Calculated properties

With r²SCAN+rVV10, we obtain for triclinic C12H11CdN5O6 (space group P-1) a heat of formation of -0.16 eV/atom.

Calculations on Sr2MgPd2 (space group Fdd2) with r2SCAN meta-GGA yield a heat of formation of -0.56 eV/atom.

With r2SCAN meta-GGA, we obtain for orthorhombic Ga5Au7Y (space group Imm2) a heat of formation of -0.29 eV/atom.

Calculations on AsS2 (space group C2/m) with r²SCAN+rVV10 yield a heat of formation of -0.08 eV/atom.

Calculations on orthorhombic MgCuO2 (space group Cmmm) with r²SCAN+U yield a heat of formation of -1.77 eV/atom.

With r2SCAN meta-GGA, we obtain for hexagonal Sn2Mn6ScGe4 (space group P6/mmm) a heat of formation of -0.21 eV/atom.

With r²SCAN+U, we obtain for cubic Cr2Ga3Y3O12 (space group Ia-3d) a heat of formation of -2.97 eV/atom.

Calculations on orthorhombic Al11Ba3 (space group Immm) with r2SCAN meta-GGA yield a heat of formation of -0.15 eV/atom.